| Formula | Symmetry | Case | Functional | DOS within ~0.2 eV of E_F [states/eV per atom] | E_strained − E_unstrained [meV atom⁻¹] | Uniaxial stress σ (positive in tension) [GPa] |
|---|---|---|---|---|---|---|
| V2ReS6 | Cm | +1.5% [010] uniaxial strain | rVV10 | 0.469 | 2.058 | 2.515 |